DFT results

When cubic AlPt in P2$_1$3 is calculated with r2SCAN, the bulk DOS at the Fermi level is 0.136 states/(eV atom). We ran r2SCAN+rVV10//rev-vdW-DF2 on the decomposition of surface-bound OC(O)CC(O)CF$_2$O to surface-bound CF$_2$C(O)CC(O)O and oxygen adatom on Cu(111) (remark: not checked against measurements) and found that its ΔE$_{rxn}$ (species adsorbed separately) is 1.24 eV. We ran r2SCAN+rVV10 on Ru(acac)3 adsorbed on Mo(110), with half a layer of O in threefold hollows (2×1) (molecular adsorption, coverage 0.55 nm⁻²) (remark: not checked against measurements; partly dissociated, with a bond stretched by over 18%) and found that its adsorption energy (negative if bound) is -2.03 eV. We ran ωB97M-V/SMD//B3LYP-D4 on the aqueous cleavage of the Si-O bond of Si(OSi(OH)3)(OH)2-OSi(OH)3 (a cluster model of SiO2) by water (associative pathway in pure water, 3 extra explicit H2O) (remark: this method missed its lab check; a structure keeps a stray imaginary mode) and found that its electronic energy of the third saddle point (Si-O breaking) relative to the separated-reactant limit is 9.7 kJ mol⁻¹. We ran HSE06 (partly with r2SCAN force constants) + T-matrix and Boltzmann transport on a Ga$_{\mathrm{Sn}}$ center in rutile SnO$_2$ (charge -1, defect conc. 1E20 cm-3, w/o free-carrier scattering) (remark: the same calculation in r2SCAN missed its lab check on dopants that give free carriers; the defect's scattering is probably a little low) and found that its ⟨τ$_{ph}$-def⁻¹⟩ at 1.5 THz is 0.42 ns⁻¹, its ⟨τ$_{ph}$-def⁻¹⟩ at 2 THz is 1.3 ns⁻¹, its ⟨τ$_{ph}$-def⁻¹⟩ at 3 THz is 6.5 ns⁻¹, its ⟨τ$_{ph}$-def⁻¹⟩ at 4 THz is 27 ns⁻¹, its ⟨τ$_{ph}$-def⁻¹⟩ at 6 THz is 19 ns⁻¹ and its ⟨τ$_{ph}$-def⁻¹⟩ at 8 THz is 26 ns⁻¹. We ran r2SCAN with semicore states on an O atom (bonded to 3 In and 1 Zn at 2.11 to 2.42 Å) in amorphous multicomponent oxide with In, Ga and Zn cations in a mole ratio of 4:1:1 (undefected host, quenched structure no. 4) (remark: such values missed their lab check; a learned potential made the glass) and found that its ¹⁷O quadrupole coupling C_Q (eQV_zz/h) is 4.50 MHz. We ran r2SCAN ΔSCF on r2SCAN+rVV10 geometries on a surface Si atom (bonded to 3 Si, and to S of the adsorbate; 0.3 Å below the adsorbate-free surface's top heavy atom) beside reacted SOCl2 (split into OS (on Si) and 2 × Cl (on Si)) on clean Si(100)-p(2×2) surface with asymmetric dimers (adsorbed at a surface density of 0.85 × 10¹⁴ per cm²) (remark: its lab check passed, but had no case like this; other products may be lower) and found that its Si 2p3/2 core-level binding energy (CLBE, from the surface's pre-adsorption vacuum level, aligned to one measured peak) is 104.65 eV, its Si 2p3/2 chemical shift referenced to the substrate's own Si 2p3/2 line is 0.40 eV, its initial-state part of BE(Si 2p3/2) − BE(substrate Si 2p3/2) is 0.31 eV and its final-state (screening) contribution to the Si 2p3/2 binding energy shift from the substrate line is 0.09 eV. We ran HSE06 on hydrogen interstitial defect in amorphous In-Ga-Zn oxide of metal composition In:Ga:Zn = 2:3:1 (mean over 4 sites with 1 Ga and 1 Zn nearby) (remark: a learned potential made the glass; probably too shallow; leaves out levels buried in the valence band) and found that its filled H KS level vs. CBM, -1 charge state is -2.10 eV. When the reaction Al(C2H5)(MeCp)* → Al(C2H5)* + (MeCp)* on Al/Sc-terminated Al3Sc(111) is calculated with harmonic transition-state theory on rev-vdW-DF2 (remark: this method missed its lab check on barriers), the log10 of the forward rate constant in s⁻¹ at 200 °C is 11.2, the log10 of the forward rate constant in s⁻¹ at 300 °C is 11.4, the log10 of the forward rate constant in s⁻¹ at 400 °C is 11.5 and the log10 k$_b$ (s⁻¹ per site, unit coverages) at 300 °C is 4.5. We ran rev-vdW-DF2 on the dissociation of SiI$_3$N(C(CH$_3$)(NCH$_3$))(CH$_3$)* into Me-amd* and SiI$_3$* on Si-terminated CoSi$_2$(111) (Me-amd: N,N'-dimethylacetamidinate) (remark: this method missed its lab check; only an estimate, as no saddle converged) and found that its transition-state energy referenced to the vapor-phase reactant is -0.18 eV. We ran r2SCAN on an O atom (bonded to 2 In, 1 Ga and 1 Zn; 3.19 Å from the defect) at an O vacancy (charge 0; the missing O was bonded to 1 In and 3 Ga; nearest metals Ga at 1.8 Å, Ga at 2.3 Å, Ga at 2.3 Å, In at 2.4 Å and Ga at 3.6 Å) in amorphous InGaZnO4 (remark: not checked against measurements; a learned potential made the glass; it may ionize in a larger cell; with the core hole its sign may differ) and found that its O 1s binding energy shift in the initial-state approximation, relative to the O mean in the pristine film is 0.22 eV and its O 1s binding energy shift in the initial-state approximation, relative to the same atom without the defect is 0.11 eV. We ran PBEsol on r2SCAN+rVV10 geometries on Si impurity replacing Hf at the 180° DW on (010) in the polar o-phase (Pca2_1) of Hf$_{0.5}$Zr$_{0.5}$O$_2$ (Pbca-like wall with tetragonal mode reversed and polar layers in registry, layered cation order along c, q = 0, defect at (0, 0, 0) in the nonpolar parent cell, one defect per 53 Å² of wall) (remark: not checked against measurements) and found that its binding energy between defect and domain wall, E$_b$ > 0 for attraction is 0.012 eV and its absolute energy difference between the two domains is 0.001 eV.